First-principles data

Calculations on •Si≡(Ge,O,Si) dangling bond near the interface of the HfO2/SiO2/Si0.5Ge0.5(001) stack with the Si0.5Ge0.5 strained to Si (0.4 Å into the Si0.5Ge0.5 from interface 4, the lower (001) face of Si0.5Ge0.5 against SiO2, total charge 0, reaction: Si-H + H2O → Si-OH + H2) with HSE06 + transition-state theory with a kT/h prefactor (remark: one path at one site in one model; the products have a lower arrangement; not checked against measurements) yield a base-10 logarithm of the reverse rate constant (s⁻¹) including zero-point energy at 125 °C of -4.6 and a base-10 logarithm of the reverse rate constant (s⁻¹) including zero-point energy at 400 °C of 2.8.
With RPBE on r²SCAN geometries, we obtain for the recoil ejection of NH from the surface of AlN(10-10), with one OH on each top Al and one H on each top N (kick along the outward normal to the group NH as a whole, which has 3 N-Al bonds to the surface and whose N lies 2.25 Å below the highest atom, 0.93 nm² cell at 0 K) (remark: not checked against measurements) an unrelaxed removal energy of neutral NH (all atoms fixed) of 7.12 eV.
With r²SCAN+rVV10, we obtain for the reaction O-H* + ZrCl4 → O-ZrCl3* + HCl (first ligand exchange) on amorphous InGaZnO4 surface with 6.9 OH groups per square nanometer (1.16 nm² supercell) (remark: one patch of a glass that a learned potential made; other bonds change too) a newly formed Zr–O bond distance in the final state of 1.91 angstrom.
With r2SCAN meta-GGA, we obtain for Mg incorporated on the In sublattice neighboring N incorporated on the O sublattice (Mg_{In}–N_{O}) in cubic In2O3 (charge +1, C1 symmetry, local vibrational mode: the 2nd highest of 2, in a phonon gap) (remark: its lab check passed, but had no case like this; may lie within the host's longitudinal optical band) a change in harmonic vibrational wavenumber when magnesium-26 replaces magnesium-24 in the defect center of -1.6 cm^-1.
With TASK on r²SCAN+rVV10 geometries, we obtain for a polar o-phase (Pca21) Hf0.5Zr0.5O2 (111) layer between two grounded Pt (111) contacts (6 cation planes thick, ordered alloy, fcc Pt strained to fit the film, abrupt single-domain model, polarization counted from cubic fluorite, with Ta in place of all the outermost cations and 1/2 O added for each outermost cation at its top interface, at the bottom electrode) (remark: the same calculation in r2SCAN+rVV10 missed its lab check; an electrode reconstructed; includes any change in the interface's bonding) an electron barrier with polarization pointing away from the electrode minus that with it pointing toward the electrode of -0.07 eV.
Calculations on K incorporated on the Dy sublattice (K_{Dy}) in Dy2O3 (space group Ia-3, #206) (Wyckoff 8a site, 6-fold coordinated by O, mean neighbour distance 2.28 Å) with DD-RSH-CAM (remark: a charge may not be stable) yield a zero-phonon line for electron capture in charge state -1 of 4.47 eV, a reorganization energy for electron capture by the q = -1 defect of 1.34 eV, a mean phonon energy of the q → q − 1 electron-capture transition with q = -1 of 44 meV, a lower bound on the Huang–Rhys factor S for electron capture in charge state -1 of 30.1, a classical nonradiative multiphonon (NMP) barrier for electron capture in charge state -1 of 1.84 eV and an Eem (radiative e⁻ capture, initial charge -1) of 3.13 eV.
Calculations on an added Mo atom in a-AlN (lowest-energy site per supercell, averaged over supercells) with PBEsol on r²SCAN geometries (remark: not checked against measurements; a learned potential made the glass) yield a charge-state transition level (+1/+2) referenced to the VBM of 0.84 eV.
Calculations on gaseous SiH(OMe) (name: hydrido(methoxo)silicon) with binary-encounter-Bethe (BEB) theory on G0W0 levels//ωB97X-D3(BJ) (remark: not checked against measurements) yield an electron-impact total ionization cross section (TICS) at 70 eV of 8.67 Å², an electron-impact total ionization cross section (TICS) at 100 eV of 8.33 Å², an electron-impact total ionization cross section (TICS) at 200 eV of 6.51 Å², an electron-impact total ionization cross section (TICS) at 500 eV of 3.78 Å² and an electron-impact total ionization cross section (TICS) at 1000 eV of 2.28 Å².